Calculated properties

Crystal  Symmetry  Case  Theory  Remark  Result
pristine tantalum (110) substrate  -  O atom (bonded to H and C, and to 2 Ta of the surface) of intact adsorbed HCOOH, adsorbate coverage of 0.81 per nm²  r2SCAN on r2SCAN+rVV10 geometries  -  O Bader charge (ground state) -1.31 e; net Bader charge of the core-ionized oxygen atom, core-hole charge included -0.92 e; Bader electron gain ΔN of the adsorbate in response to core ionization (overestimates the transferred charge) 0.63
RuTi  Pm-3m  interstitial Cl, under 1 bar of Cl2, if no compound forms  PBEsol on rescaled r2SCAN geometries  not checked against measurements  log10 of the equilibrium concentration of dissolved Cl in atoms per host atom at 100 °C -69.9; log10 of the equilibrium concentration of dissolved Cl in atoms per host atom at 400 °C -40.9; log10 of the equilibrium concentration of dissolved Cl in atoms per host atom at 800 °C -27.4
adsorbed acac layer on Al/Ru-terminated RuAl(110)  -  1.01 nm² cell, acac: acetylacetonate  rev-vdW-DF2  not checked against measurements  adsorbate formation energy, averaged over all adsorbates at 1.0/nm², with respect to CH$_4$(g), H$_2$O(g) and H$_2$(g) 3.37 eV; adsorbate formation energy, averaged over all adsorbates at 2.0/nm², with respect to CH$_4$(g), H$_2$O(g) and H$_2$(g) 3.33 eV; adsorbate formation energy, averaged over all adsorbates at 3.0/nm², with respect to CH$_4$(g), H$_2$O(g) and H$_2$(g) 3.58 eV; adsorbate formation energy, averaged over all adsorbates at 3.9/nm², with respect to CH$_4$(g), H$_2$O(g) and H$_2$(g) 4.38 eV
cubic Y$_2$O$_3$  Ia$\bar{3}$  oxygen self-interstitial, spin state with total moment 1 μB for defect charge -1 and 0 μB for defect charge -2  DD-r2SCAN  one charge is never the lowest (negative U)  (−/2−) thermodynamic transition level above the valence band edge 2.42 eV; (−/2−) thermodynamic transition level below the conduction band edge 4.40 eV